Simulation summary

Within DFT (r2SCAN), the (001) surface of TaMn2B4 (Immm) is found to have a work function of 3.40 eV.

Ru<sub>2</sub>SeS<sub>3</sub> (P2<sub>1</sub>) was studied in AMSET without the carriers' screening of phonons (r²SCAN's bands fitted to HSE06's, with spin-orbit coupling), where its electron mobility at 600 K (AMSET) equals 185 cm²/Vs, its AMSET-calculated power factor (PF) at 600 K, maximised over electron concentration equals 21.1 μW/(cm K²), its AMSET-predicted Seebeck coefficient α at 600 K for 10¹⁹ cm⁻³ electron doping equals -267 μV K⁻¹, its peak n-type ZT at 600 K with an assumed lattice thermal conductivity equals 0.76, its electron mobility μ<sub>e</sub> at 600 K along the second-highest-mobility axis (AMSET) equals 185 cm²/Vs and its inverse electron lifetime due to polar phonons in the impurity-free crystal at 600 K equals 24.0 per ps.

Ag<sub>2</sub>GaAlS<sub>4</sub> (I-4) was studied in r²SCAN+rVV10, where its cell volume per atom equals 21.1 Å³/atom.

Within hybrid DFT (HSE06), lanthanum stannate (Fd-3m) is found to have an a-axis lattice thermal conductivity at room temperature (BTE, HSE06) of 6.54 W m⁻¹ K⁻¹, a HSE06-BTE κ<sub>l</sub> ∥ b at room temperature of 6.54 W m⁻¹ K⁻¹, a c-axis lattice thermal conductivity at room temperature from the Boltzmann transport equation with HSE06 of 6.54 W m⁻¹ K⁻¹, a phonon mean free path at which the normalized cumulative κ<sub>L</sub> reaches 0.5 (BTE with HSE06, T = 300 K) of 113.3 nm, a mean lattice contribution to the thermal conductivity at room temperature with all elements monoisotopic (Boltzmann equation, HSE06) of 6.58 W m⁻¹ K⁻¹ and a proportion of heat-carrying phonon scattering due to 4-phonon interactions at room temperature (Peierls-Boltzmann equation, HSE06 hybrid functional) of 5.9 %.

CePt<sub>3</sub>B (P4mm) was studied in DFT (r2SCAN), where its mass per unit volume equals 14.89 g/cm^3, its energy relative to competing phases equals -68 meV/atom, its cohesive energy E<sub>c</sub> equals 6.41 eV per atom and its density of states at the Fermi level equals 0.48 per eV per atom.

Within Boltzmann transport with scattering in proportion to the density of states (r²SCAN's bands fitted to HSE06's, with spin-orbit coupling), CdZnGe2P4 (I-4) (temperature: 600, bands: hse06, doping: 20) is found to have an n-type Seebeck coefficient S (n = 10²⁰ cm⁻³, T = 600 K, scattering rate ∝ DOS) of -70 μV K⁻¹ and a Seebeck coefficient α at 600 K for 10²⁰ cm⁻³ hole doping with relaxation time τ ∝ 1/DOS of 146 μV K⁻¹.

Y<sub>6</sub>Ga<sub>2</sub>Al (Immm) was studied in DFT (r2SCAN), where its E<sub>p</sub>,mid/E<sub>p</sub>,max of the three principal plasma energies equals 0.77, its solar-weighted absorptance of a planar surface equals 45 %, its daylight transmittance at a film thickness of 200 nm equals 0.00 %, its plasmonic figure of merit −ε′/ε″ at 555 nm equals 0.14, its reflectivity at 555 nm equals 51 % and its reflectance contrast between polarisations at 555 nm equals 5 points.

The (11-20) surface of Bi6IrO12 (R-3) was studied in DFT (PBEsol), where its surface energy σ equals 0.35 J m-2.

Within DFT (r2SCAN), Zr<sub>4</sub>InGe<sub>7</sub> (Pmm2) is found to have a heat of formation of -0.60 eV per atom.

Ag<sub>2</sub>ZnSiTe<sub>3</sub>S (Cm) was studied in hybrid DFT (HSE06), where its calculated min. direct gap equals 1.08 eV, its mass per unit volume equals 5.43 g/cm^3 and its energy relative to competing phases equals 77 meV/atom.

Within r²SCAN+U, Ti3VO8 (C222) is found to have a heat of formation of -2.98 eV per atom.

Within DFT (r2SCAN), Bi<sub>2</sub>Al<sub>4</sub>O<sub>9</sub> (Pbam) is found to have a calculated min. direct gap of 3.31 eV.

β-tungsten monoboride(111) was studied in DFT (r2SCAN), where its surface energy σ equals 2.32 J m-2.

Within DFT (r2SCAN), CoAl<sub>2</sub>Si<sub>2</sub> (C2/m) is found to have a Δω = ω(compressed) − ω<sub>0</sub> of the highest Raman-active mode at 1% linear compression of 19.5 cm-1.

Pb5Ti5O14 (P1) was studied in phonons at Γ and the response to a field (r²SCAN+U), where its static dielectric constant used in AMSET equals 44.8 and its effective polar phonon energy equals 45 meV.

Within optB86b-vdW, Ho3SnTe2 (C2/m) is found to have a mass per unit volume of 8.38 g/cm^3, an energy relative to competing phases of -10 meV/atom and a density of states at the Fermi level of 0.32 per eV per atom.

RbGe<sub>3</sub>As<sub>3</sub>(001) (Pnma) was studied in DFT (r2SCAN), where its surface energy σ equals 0.27 J m-2.

Within the Boltzmann equation for a metal (r²SCAN, scaled by Ziman's formula, with PBEsol's spin-orbit correction), HfZr<sub>2</sub>C<sub>3</sub> (P-3m1) is found to have a Ziman resistivity ρ<sub>e</sub>-ph at T = 77 K (r²SCAN plus SOC correction, if any) of 0.93 micro-ohm cm.

Within DFT (r2SCAN), YV<sub>3</sub>Co<sub>3</sub>Sn<sub>6</sub> (P6mm) (remark: the magnetic order is undecided) is found to have a magnetization M of 0.00 μB per atom.

Within DFT (r2SCAN), Li<sub>2</sub>SnTeO<sub>6</sub>(101) (Pnn2) is found to have a surface energy σ of 0.99 J m-2.

Within a model fitted to full electron-phonon transport (PBEsol, on bands fitted to HSE06's, with spin-orbit coupling), AgMg<sub>2</sub>InS<sub>4</sub> (Cm) (remark: not converged) is found to have a p-type PF_max (averaged over directions, model fitted to full electron-phonon matrix elements) of 8.2 μW/(cm K²).

Within r²SCAN+rVV10, CdIn<sub>2</sub>SiAs<sub>4</sub>(101) (I-42m) is found to have a surface energy σ of 0.87 J m-2.

InAl<sub>2</sub>N<sub>3</sub> (P6<sub>3</sub>mc) was studied in hybrid DFT (HSE06), where its calculated bandgap equals 2.47 eV.

Within r²SCAN+rVV10, BaCdSbF (P4/nmm) is found to have a calculated min. direct gap of 0.56 eV.